DFT results

| Crystal | System | Method | Remark | Minimum bond length from adsorbed-species tantalum to surface aluminum [Å] | Shortest adsorbate-surface Ta-Ta bond length [Å] | Minimum bond length from adsorbed-species iodine to surface aluminum [Å] | Longest Ta–I bond in the adsorbed species [Å] |
|---|---|---|---|---|---|---|---|
| TaI2 adsorbed on Al-terminated Al3Ta(110) precovered with 9.3 C per nm² | 1.4 nm² cell | rev-vdW-DF2 | the surface itself rearranges; the layer rearranges into a lower form than its reference; a pose with a barely broken bond is lower; an adsorbed state may be short-lived; the layer has a lower arrangement that the search missed; the search may have missed a lower arrangement of the layer; may include a further rebuilding of the surface | 2.66 | 2.90 | 2.65 | 3.29 |